compound; symmetry; case; method; remark; energy barrier to diffusion parallel to the (100) plane uncorrected for zero-point vibrations [eV]; diffusion barrier in the (100) plane with r2SCAN zero-point correction [eV]
IrSi (iridium silicide); Pnma; C_i migration; RPBE on rescaled r2SCAN geometries; not checked against measurements; 1.42; 1.40
Ni2Si (nickel silicide); Pnma; C_i migration; RPBE on rescaled r2SCAN geometries; not checked against measurements; 1.19; 1.14